First-principles data

the third transition state in the aqueous cleavage of the Si-Si bond of SiH(OSiH3)(SiH3)-SiH3 (a cluster model of silicon's native oxide) by water (helped by NH3), 3 further explicit waters, etchant at 1 mol/L, associative path; at this point: H transfer; ωB97M-V/SMD//B3LYP-D4; intrinsic atomic orbital charge on the central Si: 1.17 e; intrinsic atomic orbital charge on the leaving Si: -0.06 e
third transition state in the aqueous cleavage of the Si-Si bond of SiF3-SiH2CH3 (a cluster model of carbon-doped silicon) by OH⁻, 3 further explicit waters, etchant at 1 mol/L, associative path; at this point: 2 H transfers; ωB97M-V/SMD//B3LYP-D4; intrinsic atomic orbital charge on the central Si: 2.07 e; intrinsic atomic orbital charge on the leaving Si: 0.03 e